Sn₂GeC (P-4m2) | GGA-PBEsol | formation energy 0.63 eV per atom
Sn3HfTi2O9 (P4mm) | RPBE (remark: doubtful: it includes the strain energy of another functional's geometry) | formation energy -2.22 eV per atom
PtCo3SnS2 (R-3m) | GGA-PBEsol | formation energy -0.15 eV per atom
Sc4Se3Te3, sheet | r2SCAN meta-GGA | formation energy -1.63 eV per atom
MoSiAs (P4/nmm) | r2SCAN meta-GGA | formation energy -0.25 eV per atom
Cr4Mn19B2C4 (Imm2) | GGA-PBE | formation energy -0.13 eV per atom
Al₄Se₃S (P3m1) | r2SCAN+D4 | formation energy -0.87 eV per atom
Ta2N3 (P-3m1) | GGA-PBEsol | formation energy -0.94 eV per atom
TiGeSi₂O₈ (P3m1) | revTPSS (remark: doubtful: it includes the strain energy of another functional's geometry) | formation energy -2.42 eV per atom
NbFeLiO₄ (Imma), ferromagnetic configuration | GGA-PBE | formation energy -2.06 eV per atom
Ta₄GeC₃ (P-43m) | WC | formation energy 0.11 eV per atom
LuLaMgO₄ (I4mm) | GGA-PBEsol | formation energy -3.17 eV per atom
WTaSe₄ (P-6m2) | PBE+D3(BJ) | formation energy -0.67 eV per atom
AlIn₅N₆ (P31m) | WC | formation energy -0.37 eV per atom
Zn₃CdO₄ (P3m1) | DFT-LDA (remark: doubtful: it includes the strain energy of another functional's geometry) | formation energy -1.54 eV per atom
Al₂Ru₄NbTi (R-3m) | r2SCAN+rVV10 (remark: doubtful: it includes the strain energy of another functional's geometry) | formation energy -0.77 eV per atom